Pt₇Ni (Fm3̄m, No. 225), (001) in-plane biaxial strain of +1%; r2SCAN+rVV10; cell volume per atom: 15 Å3/atom
Sc₂HfCu (P4/mmm, No. 123), uniaxial strain ∥ [001]: +0.5%; DFT (r2SCAN); cell volume per atom: 20 Å3/atom